First-principles data

With r²SCAN+rVV10//rev-vdW-DF2, we obtain for HCOOH* + Cl* → HCOO* + HCl* on Mo(110) predosed to 5.3 Cl per nm² (surface cell area 1.12 nm²) (remark: the same calculation in rev-vdW-DF2 missed its lab check on clean surfaces' barriers; an adsorbed state may be short-lived; the layer rearranges into a higher form than its reference, and a lower one may exist; only an estimate, as no saddle converged) an E_a of the reverse step, with the products adsorbed apart as the reference of 0.27 eV.

With optB88-vdW//rev-vdW-DF2, we obtain for the reaction O2* → 2 O* on Ru(0001) precovered with 1.3 dmbd per nm² (1.59 nm² cell, dmbd: 2,3-dimethylbutadiene) (remark: the same calculation in rev-vdW-DF2 missed its lab check on clean surfaces' barriers) an E_a of the reverse step, with the products adsorbed apart as the reference of 3.92 eV.